DFT results

formula  case  theory  remark  result
amorphous SiO2 with 4.1 OH per nm²  reaction [C2H3O2]* + HfCp2Cl2 → Cl* + [C2H3O2]Hf(C5H5)2Cl (HfCp2Cl2 = dichlorobis(cyclopentadienyl)hafnium) at a full inhibitor layer of acetic acid (bound by AcOH + OH* → C2H3O2* + H2O; 3.4 per nm²), 1.45 nm² cell, gas at 10 Pa  transition-state theory on optB88-vdW//r2SCAN+rVV10  not checked against measurements; a spectator ligand has slipped on or left its metal; from a constrained structure, not a true saddle; one patch of a glass that a learned potential made; the slab has a lower form; with estimated vibrations  log10(r_net / s⁻¹) per site at 150 °C, competing reactions neglected -15.7; log10(r_net / s⁻¹) per site at 250 °C, competing reactions neglected -13.3; log10(r_net / s⁻¹) per site at 350 °C, competing reactions neglected -11.6
NH2/NH-terminated amorphous Si3N4 (4.3 NH2/nm², 4.3 NH/nm²)  reaction PH2(tBu) → C4H10P* + H* (by P-H scission, with the H going to the surface's N, opening one of the surface's Si-N bonds; PH2(tBu) = (tert-butyl)phosphine), 1.16 nm² cell, gas at 10 Pa  transition-state theory on ωB97M-V//r2SCAN+rVV10  r2SCAN+rVV10 missed its lab check on sticking probabilities; its edge-sharing tetrahedra may be unusually reactive; one patch of a glass that a learned potential made; the product can fall back, so it assumes a further step that takes 1 s; the slab has a lower form  log10(r_net / s⁻¹) per site at 150 °C, competing reactions neglected -19.3; log10(r_net / s⁻¹) per site at 250 °C, competing reactions neglected -18.2; log10(r_net / s⁻¹) per site at 350 °C, competing reactions neglected -17.5; log10(r_net / s⁻¹) per site at 450 °C, competing reactions neglected -16.9
bare Mo(110)  reaction MoOCl4 → MoOCl4* (between the inhibitors) at a full inhibitor layer of butanethiol (bound by BuSH → C4H9S* + ½ H2; 5.9 per nm²), 1.54 nm² cell, gas at 10 Pa  transition-state theory on optB88-vdW//r2SCAN+rVV10  not checked against measurements; each molecule is taken to wait as the bound ion; from a constrained structure, not a true saddle; the adsorbed precursor is ionized, so this holds only at about one per cell; the inhibitors move aside, over an unknown barrier; the top may be a constrained point on the way into the layer; with estimated vibrations  log10(r_net / s⁻¹) per site at 250 °C, competing reactions neglected -11.2; log10(r_net / s⁻¹) per site at 400 °C, competing reactions neglected -6.3; log10(r_net / s⁻¹) per site at 550 °C, competing reactions neglected -5.2
bare W(110) surface  reaction SiH3(NiPr2) → SiH2(NiPr2)* + H* (SiH3(NiPr2) = (diisopropylamino)silane) at a full inhibitor layer of butanethiol (bound by BuSH → C4H9* + S* + ½ H2; 2.7 per nm²), 1.48 nm² cell, gas at 10 Pa  transition-state theory on rev-vdW-DF2//r2SCAN+rVV10  not checked against measurements; a higher saddle may lie on the way; the inhibitors move aside, over an unknown barrier; with estimated vibrations  log10(r_net / s⁻¹) per site at 150 °C, competing reactions neglected 4.3; log10(r_net / s⁻¹) per site at 250 °C, competing reactions neglected 4.3; log10(r_net / s⁻¹) per site at 350 °C, competing reactions neglected 4.3
bare Ru(0001)  reaction HfCpCl3 → Hf(C5H5)Cl2* + Cl* (HfCpCl3 = trichloro(cyclopentadienyl)hafnium) at a full inhibitor layer of bis(dimethylamino)dimethylsilane (bound by SiMe2(NMe2)2 → SiC6H17N2* + ½ H2; 1.9 per nm²), less one molecule per cell,, 1.57 nm² cell, gas at 10 Pa  transition-state theory on rev-vdW-DF2//r2SCAN+rVV10  not checked against measurements; the product can fall back, so it assumes a further step that takes 1 s; with estimated vibrations  log10(r_net / s⁻¹) per site at 150 °C, competing reactions neglected 1.2; log10(r_net / s⁻¹) per site at 250 °C, competing reactions neglected 1.1; log10(r_net / s⁻¹) per site at 350 °C, competing reactions neglected 0.9
amorphous Al2O3 surface bearing 7.2 OH groups per nm²  reaction [C6H5N]H* + Hf(NMe2)4 → [C6H5N]Hf(NMe2)3* + HNMe2 (Hf(NMe2)4 = tetrakis(dimethylamido)hafnium) at a full inhibitor layer of aniline (bound by aniline + OH* → C6H6N* + H2O; 4.5 per nm²), 1.11 nm² cell, gas at 10 Pa  transition-state theory on ωB97M-V//r2SCAN+rVV10  not checked against measurements; from a constrained structure, not a true saddle; one patch of a glass that a learned potential made; the final products' energy is unknown; the slab has a lower form; with estimated vibrations  log10(r_net / s⁻¹) per site at 150 °C, competing reactions neglected -54.4; log10(r_net / s⁻¹) per site at 250 °C, competing reactions neglected -45.0; log10(r_net / s⁻¹) per site at 350 °C, competing reactions neglected -38.6
amorphous HfO2 surface bearing 6.7 OH groups per nm²  reaction O-H* + Hf(NMe2)4 → O-Hf(NMe2)3* + HNMe2 (Hf(NMe2)4 = tetrakis(dimethylamido)hafnium) at a full inhibitor layer of 2,2,6,6-tetramethyl-3,5-heptanedione (enol) (bound by Hthd + OH* → C11H19O2* + H2O; 1.7 per nm²), 1.19 nm² cell, gas at 10 Pa  transition-state theory on optB88-vdW//r2SCAN+rVV10  not checked against measurements; a surface atom is drawn up, over an unknown barrier; an unconfirmed saddle; one patch of a glass that a learned potential made; with estimated vibrations  log10(r_net / s⁻¹) per site at 150 °C, competing reactions neglected -17.6; log10(r_net / s⁻¹) per site at 250 °C, competing reactions neglected -15.3; log10(r_net / s⁻¹) per site at 350 °C, competing reactions neglected -13.7
bare Cu(111)  reaction HfI4 → HfI3* + I* at a full inhibitor layer of pyridine (bound by pyridine → C5H4N* + ½ H2; 4.7 per nm²), 1.48 nm² cell, gas at 10 Pa  transition-state theory on rev-vdW-DF2//r2SCAN+rVV10  not checked against measurements; the inhibitors move aside, over an unknown barrier; the product can fall back, so it assumes a further step that takes 1 s; with estimated vibrations  log10(r_net / s⁻¹) per site at 150 °C, competing reactions neglected -19.7; log10(r_net / s⁻¹) per site at 250 °C, competing reactions neglected -18.5; log10(r_net / s⁻¹) per site at 350 °C, competing reactions neglected -17.7
bare (100) face of TiN  reaction [C5H4N]* + Ru(chd)(CO)3 → [C5H4N]Ru(chd)(CO)2* + CO (Ru(chd)(CO)3 = tricarbonyl(1,3-cyclohexadiene)ruthenium) at a full inhibitor layer of pyridine (bound by pyridine → C5H4N* + ½ H2; 4.5 per nm²), 1.78 nm² cell, gas at 10 Pa  transition-state theory on optB88-vdW//r2SCAN+rVV10  not checked against measurements; from a constrained structure, not a true saddle; its electronic state is in doubt; the final products' energy is unknown; with estimated vibrations  log10(r_net / s⁻¹) per site at 150 °C, competing reactions neglected -72.2; log10(r_net / s⁻¹) per site at 250 °C, competing reactions neglected -58.9; log10(r_net / s⁻¹) per site at 350 °C, competing reactions neglected -49.9
amorphous Ta2O5 surface bearing 4.7 OH groups per nm²  reaction O-H* + Hf(NMe2)4 → O-Hf(NMe2)3* + HNMe2 (Hf(NMe2)4 = tetrakis(dimethylamido)hafnium) at a full inhibitor layer of acetic acid (bound by AcOH + OH* → C2H3O2* + H2O; 3.9 per nm²), less one molecule per cell,, 1.27 nm² cell, gas at 10 Pa  transition-state theory on rev-vdW-DF2//r2SCAN+rVV10  not checked against measurements; from a constrained structure, not a true saddle; one patch of a glass that a learned potential made; the separated products may be too high; the slab has a lower form; with estimated vibrations  log10(r_net / s⁻¹) per site at 150 °C, competing reactions neglected 4.1; log10(r_net / s⁻¹) per site at 250 °C, competing reactions neglected 3.5; log10(r_net / s⁻¹) per site at 350 °C, competing reactions neglected 2.0
AlN(0001) slab in which three of every four top aluminum atoms carry NH2 and the fourth carries NH3  reaction Ru(PhEt)(Et-chd) → Ru(PhEt)* + Et-chd (Ru(PhEt)(Et-chd) = (1-ethyl-1,4-cyclohexadiene)(ethylbenzene)ruthenium), 1.00 nm² cell, gas at 10 Pa  transition-state theory on r2SCAN+rVV10  this method missed its lab check on sticking probabilities; a lower path may exist; an upper limit; crowded by its periodic images; from a constrained structure, not a true saddle; the polar slab has an unscreened field; the product isn't quite the equation's; with estimated vibrations  log10(r_net / s⁻¹) per site at 150 °C, competing reactions neglected -19.2; log10(r_net / s⁻¹) per site at 250 °C, competing reactions neglected -16.3; log10(r_net / s⁻¹) per site at 350 °C, competing reactions neglected -14.3; log10(r_net / s⁻¹) per site at 450 °C, competing reactions neglected -12.8